Within r²SCAN, CmO2 (Fm-3m) (-1.5% biaxial strain in the (111) plane, other dimensions held) (remark: doubtful) is found to have a density of states within about 0.2 eV of the Fermi level of 0.572 states/eV per atom, a mean Fermi velocity of 2.028 10⁵ m/s and a spin polarisation near the Fermi level of 100 %.
Within MS2, Al2TiO5 (Pnnm) (at 10 GPa) (remark: doubtful) is found to have a hole mass (harmonic mean over directions) of 3.293 m_e.
Lu2S2Te (No. 71) (constrained to the Y2S2Te lattice) was studied in rev-vdW-DF2, where its calculated smallest direct gap equals 1.939 eV.
carbon dioxide (No. 205) (6 GPa) was studied in evGW0@PBEsol, where its calculated band gap equals 11.10 eV.
Within GGA-PBEsol, RhFeNi2O6 (R3) (R3 order with 50% unlike pairs) (remark: doubtful) is found to have a formation energy of -0.98 eV per atom.
Within DFT-LDA, Nb2Se (No. 129) ((001) biaxial strain, ε = +1%) is found to have a density of states within about 0.2 eV of the Fermi level of 0.638 states/eV per atom.
MoCrN2 (No. 123) was studied in GGA-PBEsol, where its magnetic moment equals 0.46 μB per atom.
Within HSE, Al3CuP2S2 (No. 115) is found to have a bulk modulus of 85 GPa.
Sn3AgAu3 (No. 8) ((100) biaxial strain, ε = -1%) was studied in SevenNet-l3i5 (machine-learned potential), where its volume equals 23.0 Å³ per atom.
In3KAs2Se2 (No. 115) was studied in r²SCAN, where its electron effective mass equals 0.10 electron masses.
Within DFT-LDA, CuTlSe (No. 129) is found to have an elastic constant C44 of 6.77 GPa and a Poisson's ratio (Hill average) of 0.399.
C8H8N4O2 (No. 14) was studied in HSE06+D3, where its calculated smallest direct gap equals 5.688 eV.
NbAlLu2O7 (No. 8) (+1.6% (001) biaxial strain, out-of-plane dimension fixed) was studied in MACE-MPA-0 (machine-learned potential), where its energy relative to the unstrained cell equals 6.612 meV/atom and its mean in-plane stress, positive in tension equals 4.453 GPa.
GeSiCSn (No. 24) ([010] axis strained uniaxially by +1%) was studied in GW (G0W0 from r2SCAN), where its calculated band gap equals 0.91 eV.
Cu3CS4 (No. 121) was studied in GGA-PBEsol, where its formation energy equals -0.04 eV per atom.
Zn3La4 (No. 148) was studied in HSE, where its volume equals 28.1 Å³ per atom.
Within HSE, YBO2Se (No. 36) ([010] axis strained uniaxially by +1.2%) (remark: doubtful) is found to have a hole mass (harmonic mean over directions) of 0.691 m_e.
Within GGA-PBEsol, PuPd2Si2 (I4/mmm) (+0.8% biaxial strain in the (110) plane) is found to have a magnetic moment of 0.00 μB per atom.
Within r²SCAN, KLaHf2O6 (Fm-3m) is found to have an energy relative to the Amm2 structure of 90.77 meV/atom.
Within HSE06@PBE, potassium hexabromoplatinate (No. 128) (+2.25% (001) biaxial strain, out-of-plane dimension fixed) is found to have a calculated band gap of 2.41 eV.
NiZrAs (No. 63) was studied in PBEsol+DMFT, where its largest lasting moment of a d shell in the paramagnet equals 0.072 μB, its largest instantaneous moment of a d shell equals 1.043 μB and its mass enhancement of the quasiparticles equals 1.112.
Within SevenNet-0 (machine-learned potential), IrLiRbF6 (No. 149) is found to have a formation energy of -2.18 eV per atom.
TaBi2PO8 (No. 13) was studied in GGA-PBEsol, where its formation energy equals -2.08 eV per atom.
Within PET-OMat-S (machine-learned potential), Fe9Al2Zn (P-3m1) is found to have a bulk modulus of 130 GPa.